Calculated properties

## Ga$_3$Al$_3$P$_2$As$_4$ (Pm, No. 6), Cd$_{Ga}$ defect (site 1 of 3), 16.7% Cd-doped
vdW-DF3-opt1 results
calculated widest gap in the density of states around E$_F$: 0.943 eV
calculated energy gap between occupied and unoccupied states: 0.000 eV

## Y$_6$PdCu$_5$ (Cmmm, No. 65)
r2SCAN results
a: 4.905 Å
b: 14.74 Å
unit-cell parameter c: 6.938 Å

## Sn$_2$Ge$_2$S$_3$Se$_5$ (Pm, No. 6)
PET-MAD-S 1.6+D3(BJ) (machine-learned potential) results
lowest zone-centre optic mode frequency (negative when imaginary): 61.83 cm⁻¹

## Ti2InN (P63/mmc), Se substituting for N, 1 in 8
PET-OMat-S (machine-learned potential) results
substitutional energy: 3.7 eV

## CsLiTiF$_6$ (P312, No. 149)
PET-MAD-S 1.6 (machine-learned potential) results
bulk modulus B: 28 GPa

## KMgH$_9$C$_2$O$_{10}$ (P-1, No. 2), V$_{H}^{0}$ defect (site 1 of 5), 46 atoms per supercell
MS-B86bl results
net spin magnetisation per cell: 1 μ_B
largest on-site spin moment: 0.336 μ_B

## Ru$_3$Ir$_2$Co$_5$ (P3m1, No. 156), Fe$_{Co}$ defect (site 1 of 5), 20% Fe-doped
rev-vdW-DF2 results
near-Fermi-level density of states (DOS, window half-width ≈ 0.4 eV): 1.212 states/eV per atom
spin polarization near the Fermi level: -8.44 %
net spin magnetisation per cell: 7.87 μ_B
largest on-site spin moment: 2.394 μ_B

## Nb3NiSe6 (P6322), Ga substituting for Ni, 1 in 4
PBEsol results
remark: not the ground state
near-Fermi-level density of states (DOS, window half-width ≈ 0.4 eV): 0.585 states/eV per atom
spin polarization near the Fermi level: 0.95 %
net spin magnetisation per cell: 3.327 μ_B
largest on-site spin moment: 0.538 μ_B

## SbAsSe$_4$ (Cm, No. 8)
LDA results
effective mass of electrons: 0.27 m_e

## IrCo (10-10) surface (P-3m1, No. 164), 9.2 Å thick film
LDA results
net magnetization: 0.8 Bohr magnetons per atom

## Nb3B4 (C2/m), Ti substituting for Nb (7-fold site), 1 in 15
PBEsol results
near-Fermi-level density of states (DOS, window half-width ≈ 0.4 eV): 0.287 states/eV per atom

## Ga2SeSTe (Cc)
HSE06 results
formation energy from the elements: -0.7 eV/atom